When CaCdS2O8 in Amm2 is calculated with PBEsol, the formation energy per atom is -1.89 eV/atom.

When Sc2In3AlN6 in Fmmm, #69 (Fmmm ordered phase, 50% dissimilar pairs) is calculated with PET-MAD-S 1.6 (machine-learned potential), the formation energy per atom is -0.85 eV/atom.

When LaYGa2O6 in P4/mmm is calculated with PBE, the formation energy per atom is -2.52 eV/atom.

When ordered InTe0.5S0.5 in Fmmm, #69 is calculated with rSCAN, the formation energy per atom is -0.44 eV/atom.